Mg₃Cd₂Zn₂O₇ in Cm, neutral Cd antisite on the Zn site (site 2 of 2), pure-element reservoirs, 42-atom supercell
functional: r²SCAN
defect formation energy: 1.06 eV